* TiO2 anatase, (101) epilayer, biaxial strain +1%, SG C2/m, parent anatase axes: LDA (remark: the same calculation in r2SCAN+rVV10 missed its lab check; r2SCAN+rVV10 missed a lab check of how strain shifts anatase's soft mode) soft TO mode frequency for E ∥ a 255 cm^-1, b-axis soft-mode frequency 218 cm^-1, c-axis soft-mode frequency 340 cm^-1, ratio of the soft-mode dielectric strength to the ionic permittivity along a 0.73, soft-mode fraction of the ionic dielectric constant along b 0.83, ratio of the soft-mode dielectric strength to the ionic permittivity along c 0.99
* anatase cell of 8 TiO2 units with 4 of its titanium atoms replaced by germanium, one quasirandom arrangement, vanishing stress tensor, sp. gr. P2221, ideal anatase crystal axes labeled so that a ≤ b: GGA-PBEsol (remark: the same calculation in r2SCAN+rVV10 missed its lab check) soft TO mode frequency for E ∥ a 287 cm^-1, b-axis soft-mode frequency 287 cm^-1, c-axis soft-mode frequency 426 cm^-1, ratio of the soft-mode dielectric strength to the ionic permittivity along a 0.26, soft-mode fraction of the ionic dielectric constant along b 0.26, ratio of the soft-mode dielectric strength to the ionic permittivity along c 0.82
* MgO in the rock-salt structure with Ca occupying 4 of the 16 Mg sites in the cell, single SQS, zero stress, space group P1, pseudocubic axes with a ≤ b ≤ c: GGA-PBEsol (remark: the same calculation in r2SCAN+rVV10 missed its lab check) soft TO mode frequency for E ∥ a 310 cm^-1, b-axis soft-mode frequency 164 cm^-1, c-axis soft-mode frequency 242 cm^-1, ratio of the soft-mode dielectric strength to the ionic permittivity along a 0.08, soft-mode fraction of the ionic dielectric constant along b 0.17, ratio of the soft-mode dielectric strength to the ionic permittivity along c 0.23
* TiO2 in the rutile structure with Ti partially replaced by Ga and Ta (1 and 1, respectively, in 8 formula units), lowest-energy configuration found, relaxed to zero stress, space group Cm, parent rutile axes with a ≤ b: GGA-PBEsol (remark: the same calculation in r2SCAN+rVV10 missed its lab check; the cell is polar, so this may be a frozen ferroelectric's response; undoped rutile TiO2 comes out much too soft) soft TO mode frequency for E ∥ a 48 cm^-1, b-axis soft-mode frequency 48 cm^-1, c-axis soft-mode frequency 102 cm^-1, ratio of the soft-mode dielectric strength to the ionic permittivity along a 0.13, soft-mode fraction of the ionic dielectric constant along b 0.13, ratio of the soft-mode dielectric strength to the ionic permittivity along c 0.19
* NaNbO3 crystallized in a perovskite lattice, fully relaxed, R3c, pseudocubic setting, a ≤ b ≤ c: GGA-PBEsol (remark: the same calculation in r2SCAN+rVV10 missed its lab check; functionals give different space groups; the cell is polar, so this may be a frozen ferroelectric's response) soft TO mode frequency for E ∥ a 82 cm^-1, b-axis soft-mode frequency 82 cm^-1, c-axis soft-mode frequency 82 cm^-1, ratio of the soft-mode dielectric strength to the ionic permittivity along a 0.32, soft-mode fraction of the ionic dielectric constant along b 0.24, ratio of the soft-mode dielectric strength to the ionic permittivity along c 0.24
* BaTiO3 crystallized in a perovskite lattice, -1% biaxial strain in the (001) film plane, Cm symmetry, axes of the pseudocubic cell with a ≤ b: GGA-PBEsol (remark: the same calculation in r2SCAN+rVV10 missed its lab check; functionals give different space groups; the cell is polar, so this may be a frozen ferroelectric's response; r2SCAN+rVV10 missed a lab check of how strain shifts anatase's soft mode) soft TO mode frequency for E ∥ a 123 cm^-1, b-axis soft-mode frequency 123 cm^-1, c-axis soft-mode frequency 145 cm^-1, ratio of the soft-mode dielectric strength to the ionic permittivity along a 0.59, soft-mode fraction of the ionic dielectric constant along b 0.61, ratio of the soft-mode dielectric strength to the ionic permittivity along c 0.21
* superlattice of alternating rutile TiO2 and HfO2 layers in the (100) orientation, alternating 3 and 1 cation layers, zero stress, space group P2, axes of the ideal rutile cell: LDA (remark: the same calculation in r2SCAN+rVV10 missed its lab check; the cell is polar, so this may be a frozen ferroelectric's response; undoped rutile TiO2 comes out much too soft) soft TO mode frequency for E ∥ a 155 cm^-1, b-axis soft-mode frequency 155 cm^-1, c-axis soft-mode frequency 82 cm^-1, ratio of the soft-mode dielectric strength to the ionic permittivity along a 0.34, soft-mode fraction of the ionic dielectric constant along b 0.35, ratio of the soft-mode dielectric strength to the ionic permittivity along c 0.43
* perovskite BiScO3, stress-free, space group R3c, pseudocubic axes a ≤ b ≤ c: LDA (remark: the same calculation in r2SCAN+rVV10 missed its lab check; the cell is polar, so this may be a frozen ferroelectric's response) soft TO mode frequency for E ∥ a 85 cm^-1, b-axis soft-mode frequency 85 cm^-1, c-axis soft-mode frequency 85 cm^-1, ratio of the soft-mode dielectric strength to the ionic permittivity along a 0.25, soft-mode fraction of the ionic dielectric constant along b 0.19, ratio of the soft-mode dielectric strength to the ionic permittivity along c 0.19